Simulation summary

DFT (LDA) predicts that GaInAsN in #156 has a volume of 18.5 Å³/atom.
PET-MAD-S 1.6 (machine-learned potential) gives CPb3 in #156 a formation energy of 0.77 eV/atom.
DFT-HSE06 predicts that ordered NbW0.5Mo0.5 in #47 has a computed band gap of 0.00 eV.
HSE12 gives VWS2Te2 in #156 a net magnetic moment of 0.17 μB/atom.
DFT (LDA) predicts that SrCa2S3 in #164 has a bulk modulus of 64 GPa.
DFT-HSE06 gives Zr2Cr3Ir in #166 (remark: without LO-TO splitting) a highest zone-center phonon frequency of 326 cm-1.
MS1 predicts that Cu2In2STeSe2 in C2 has a volume of 25.0 Å³/atom.
HSE06+D3 predicts that 2H-GaS (shear strain of +3.6% between the [1-100] and [0001] directions) has a mean distance to the nearest neighbour of 2.326 Å, a shortest distance from Ga to its first shell of neighbours of 2.326 Å and a longest distance from Ga to its first shell of neighbours of 2.455 Å.
DFT-PBEsol gives In2BP3 in #119 ([001] axis strained uniaxially by -3%) a volume of 19.9 Å³/atom.
SevenNet-l3i5 (machine-learned potential) predicts that TaGaSeCl4 in C2 (remark: doubtful: it relaxed to a cell whose proportions differ from the given one's by over 8%) has a volume of 34.5 Å³/atom.
SevenNet-l3i5 (machine-learned potential) predicts that Gd2La2ON3 in Pm has a bulk modulus of 136 GPa.
PET-OMat-S+D3(BJ) (machine-learned potential) gives Ga5Al3TeSe7 in P3m1 a lowest optical phonon at the zone centre (negative if imaginary) of 11.45 cm⁻¹.